Computed values

DFT-r2SCAN predicts that IrTiZr (Imma) has a lattice parameter a of 5.379 Å, a b of 5.514 Å, a unit-cell parameter c of 7.092 Å, a calculated density of 10.46 g/cm³, a mean nearest-neighbour distance of 2.728 Å and a Zr–neighbour distance averaged over the 16 closest atoms of 3.145 Å.